TASK gives a Ge vacancy near the Ge/Si(001) interface with the Ge pseudomorphic (0.7 Å into the Ge from interface 1, at a site bonded to 2 Ge + 2 Si) (remark: one site in one model; the same calculation in HSE06 missed its lab check) an E(-1/-2) − E_V, with E_V of Ge of 0.14 eV.

TASK gives a normal Ge–Ge bond with one extra F near the interface of Ge(001) with nitrided GeO2 (d_int = 1.1 Å (in Ge, from interface #2)) (remark: one site in one model; a metastable level in HSE06; the same calculation in HSE06 missed its lab check) an E(+1/0) − E_V, with E_V of Ge of 0.65 eV.

TASK predicts that H interstitial close to the Ge(001)/SiO2 interface (d = 5.6 Å from interface 2 into a-SiO2, bonding: 1 O (q = +1), 1 Si (q = -1)) (remark: one site in one model; one charge is only metastable; the same calculation in HSE06 missed its lab check) has an E(0/-1) − E_V, with E_V of Ge of -0.47 eV.

HSE06 predicts that interstitial H near the interface of Al2O3 on Ge(001) (0.9 Å into the amorphous Al2O3 from interface 1, the upper (001) face of Ge against Al2O3, bonded to 1 O at charge +1, bonded to 1 O at charge -1) (remark: one site in one model; includes a wider rearrangement of the stack; the H stays a proton, with its electrons on the stack's own atoms; this method missed its lab check) has an E(+1/-1) − E_V, with E_V of Ge of 0.23 eV, an energy from the +1/-1 defect level up to the conduction band minimum of germanium of 0.43 eV, an E(+1/-1) − E_V, with E_V of amorphous Al2O3 of 2.51 eV and a (+1/-1) charge transition level below the CBM of amorphous Al2O3 of 2.93 eV.